Calculated properties

According to ωB97M-V//ωB97X-D3(BJ), bond cleavage in isolated AlF(OH)2⁻ giving AlF(OH) + OH⁻ (remark: not checked against measurements) has a fragmentation energy at 0 K of 4.01 eV. At the ωB97X-D3(BJ) level, gaseous LaEtCl2 (name: dichloro(ethyl)lanthanum) shows a distance from the lanthanum centre to a ligand carbon atom of 2.441 Å, a distance from the lanthanum centre to a ligand chlorine atom of 2.620 Å, a smallest C–La–Cl valence angle of 113 °, a maximum C-La-Cl angle of 114 ° and an angle Cl-La-Cl of 125 °. At the DFT-r2SCAN level, a Te dopant on a C site (Te_C) in 3C-silicon carbide in F-43m, cubic shows a r_min(Te–Si), charge state q = +2 of 2.33 Å, a distance of the Te atom from the lattice site, charge +2 of 0.00 Å, a r_min(Te–Si), charge state q = +1 of 2.35 Å and a distance of the Te atom from the lattice site, charge +1 of 0.02 Å. According to optB88-vdW//rev-vdW-DF2, the loss of one H atom from adsorbed CH2CH2OH to the Cu(111) surface, leaving CH2CHOH* and H* (remark: not checked against measurements) has a reaction energy relative to isolated adsorbed species, without coadsorbate interactions of 0.13 eV. At the B3LYP-D4/C-PCM level, the transition state in the aqueous oxidation of the Si-H bond of Si(SiH3)3-H (a cluster model of silicon) by H2SO5 (3 further explicit waters, etchant at 1 mol/L, its parts already together, one-step oxidation; at this point: Si-O forms, H-O forms, Si-H breaks, O-O breaks and H transfer) shows a Si–H(leaving group) distance of 1.588 Å, an imaginary frequency magnitude of 788 1/cm, an interatomic distance r(Si-O) for the developing bond of 2.940 Å and a forming bond–leaving group bond angle of 8 °. At the PBE0-D3(BJ) level, the gas-phase reaction Ti(NEt2)4 + SiH4 → TiH(NEt2)3 + SiH3(NEt2) (remark: not checked against measurements) shows a molar enthalpy of reaction, Δ_rH_m, at 298 K of 48.7 kJ mol⁻¹ and an entropy of reaction, ΔS_rxn (T = 298 K, P = 1 bar) of 51 J/(mol K). At the DFT-HSE06 level, H interstitial near the amorphous HfO2/amorphous SiO2 interface (depth of 4.0 Å in amorphous SiO2 from interface 2, 1 O neighbor(s) in charge state +1, 1 Si neighbor(s) in charge state -1) (remark: one site in one model; a metastable level; its depth differs with its charge; this method missed its lab check) shows a trap energy ET − EV for the +1/0 transition, with respect to the a-HfO2 valence band of 4.68 eV, an Ec − E(+1/0), amorphous HfO2 of 0.87 eV, a trap energy ET − EV for the +1/0 transition, with respect to the a-SiO2 valence band of 5.20 eV and an Ec − E(+1/0), amorphous SiO2 of 2.28 eV. At the DFT-r2SCAN level, interstitial B at the metastable form of the coincidence interface of Al-terminated θ-CuAl2(001) with Ta-terminated WC-type TaN(0001) (A = 1.08 nm² per solute, coincidence lattice of 3:15 surface meshes, azimuthal rotation 15°, TaN strained by 0.1% and -3.7%) (remark: this method missed its lab check; an idealized interface, with no sites tried inside the TaN; the clean interface may be only metastable; the fracture surfaces are metastable; the host has moments that may be an artifact; the conductor would break within itself first) shows a Rice-Wang change in cleavage work per impurity atom (negative when embrittling), impurity left on the CuAl2 side of the cleaved interface of 0.72 eV and a solute effect on work of separation, ΔW_sep per unit area, solute on the CuAl2 cleavage surface of 0.11 J m-2.